Computed values

Formula & Symmetry & Case & Method & Remark & Result \\
\hline
amorphous Ta2O5 surface with 4.7 OH groups per nm² & - & band of the Ta-O stretch of OH bonded to Ta (the lower in wavenumber of 2 such; one mode per cell), 1.3 nm² supercell & rev-vdW-DF2 & one small patch, and a learned potential made the glass & average length of the stretching bonds 1.990 Å \\
α-aluminum(III) oxide & R-3c & hafnium-for-aluminum substitution next to the oxygen vacancy (Hf_{Al}–V_{O}), charge -2, spin 1/2, about C1 symmetry, nucleus: Al with 3 O at 1.92 to 2.08 Å, 2.63 Å from the atom with the most spin & r2SCAN on HSE06 geometries & the isotropic part lacks core polarization & isotropic hyperfine parameter a for ²⁷Al 274 MHz; ²⁷Al anisotropic hyperfine constant b (A∥ = a + 2b) 17.6 MHz \\